Simulation summary

According to r2SCAN meta-GGA, LuCsC2O6 (C2/c) (-1% uniaxial strain along [100]) has a theoretical band gap of 5.01 eV. At the HSE06@PBE level, β-SnF2 (P212121) shows a theoretical band gap of 4.05 eV. According to GGA-PBE, Cu6Na3K3As4 (Cm) (-1.5% biaxial strain in the (001) plane) has a theoretical band gap of 0.72 eV. At the HSE06 hybrid DFT level, ZrPbS3 (Pnma) (-3.6% biaxial strain in the (010) plane) shows a theoretical band gap of 2.03 eV. At the r2SCAN meta-GGA level, LaAuO2 (R-3m) (at 10 GPa) shows a theoretical band gap of 2.81 eV. According to HSE06@PBE, Cd4SSe2Te (Cm) has a theoretical band gap of 1.10 eV. At the rev-vdW-DF2 level, As4SeS (Pc) shows a theoretical band gap of 0.00 eV. According to PBE0@PBE, a two-dimensional crystal of Zn2PI (on the lattice of Zn2PBr) has a theoretical band gap of 2.87 eV. According to r²SCAN+rVV10, ZnCdO2 (P3m1) (-0.75% biaxial strain in the (0001) plane) has a theoretical band gap of 0.33 eV. According to rev-vdW-DF2, Si3Ge5 (Pm) has a theoretical band gap of 0.22 eV. At the GGA-PBEsol level, Ni4GeSi3 (Pm) (+3% biaxial strain in the (001) plane, other dimensions held) shows a theoretical band gap of 0.00 eV. According to GGA-PBEsol, Ba3BPO3 (P63/mmc) (+2% biaxial strain in the (0001) plane, other dimensions held) has a theoretical band gap of 1.30 eV. At the optB88-vdW level, Ti2CN (R-3m) (+2.25% shear strain between [0001] and [11-20]) shows a theoretical band gap of 0.00 eV. At the AM05 level, NaPF6 (Fm-3m) shows a theoretical band gap of 7.17 eV. According to WC, Al4LuSrGe4 (P2/m) (+2.4% biaxial strain in the (001) plane) has a theoretical band gap of 0.00 eV. At the GGA-PBEsol level, HfZrCN (Cm) (+3% biaxial strain in the (010) plane, other dimensions held) shows a theoretical band gap of 0.00 eV.